DFT-HSE06 run on Dy2O3 [Ia-3, #206], substitutional lanthanum impurity at the dysprosium site, lattice site of multiplicity 8 and Wyckoff letter a, bonded to 6 O, bond lengths averaging 2.28 Å (remark: this charge state isn't settled) finished: distance between La and its nearest neighbor O in the +2 charge state = 2.29 Å, off-center distance of the La dopant, charge state +2 = 0.07 Å